Simulation summary

We ran DD-r²SCANH with spin-orbit coupling on PbAl$_2$S$_4$ (I422) and found that its calculated E$_{gap}$ is 2.6 eV.
We ran DFT (r2SCAN) on CoVO(AsO4) (C2/c) and found that its highest magnetic moment on any atom is 2.52 μ_B, its net magnetization is 0.12 T and its energetic preference for ferromagnetism over the lowest-lying alternative ordering is -17 meV per magnetic atom.
When Mn$_2$Au$_5$ (C2/m) is calculated with DFT (r2SCAN), the formation energy per atom is -0.3 eV per atom.
When ZnGaAsTe (R3m) is calculated with r²SCAN+rVV10, the shear modulus μ is 34 GPa and the modulus of elasticity is 87 GPa.
When Ra$_2$SiS$_4$ (Pnma) is calculated with r²SCANh, the formation energy per atom is -1.9 eV per atom.
When Lu3CuSiS7 (P63) is calculated with DFT (r2SCAN), the high-frequency dielectric constant ε$_∞$ (r2SCAN) is 6.97.
When CsKP$_4$O$_{11}$ (C2) is calculated with DFT (r2SCAN), the mass density is 2.34 g/cm3 and the E$_{coh}$ is 4.99 eV per atom.
We ran DFT (r2SCAN) on W$_4$IrB$_4$ (C2/m) and found that its mass density is 16.43 g/cm3, its energy relative to the most stable decomposition products is 48 meV atom⁻¹, its E$_{coh}$ is 7.41 eV per atom and its DOS at the Fermi level is 0.38 per eV per atom.
We ran HSE06+D3 on NbOBr$_2$ (C2) and found that its calculated minimum direct energy gap is 2.01 eV, its mass density is 5.07 g/cm3 and its energy relative to the most stable decomposition products is -41 meV atom⁻¹.
When Ni$_2$Ir$_2$Be$_3$B (Cmmm) is calculated with DFT (PBE), the formation energy per atom is -0.5 eV per atom.
We ran DFT (r2SCAN) on YIrSn (P$\bar{6}$2m) (no spin) and found that its mean atomic volume is 21 Å³/atom.
We ran DFT (PBE) on TlAlF$_4$ (I4/mcm) and found that its net magnetization is 0.0 μB per atom.